Calculated properties

| Crystal | Space group | Case | Functional | Remark | Isotropic part of the ²⁹Si hyperfine tensor [MHz] | A_dip(²⁹Si) (A∥ = A_iso + 2A_dip) [MHz] |
|---|---|---|---|---|---|---|
| diamond cubic silicon | Fd-3m, No. 227 | Se-vacancy complex (Vac_{Si}–Se_{Si}), charge -1, spin 1/2, about Cs symmetry, nucleus: Si with 4 Si at 2.36 Å, 4.08 Å from the atom with the most spin, mean of 2 alike | r²SCAN on HSE06 geometries | sensitive to the k-mesh; the isotropic part lacks core polarization | -18.5 | -2.11 |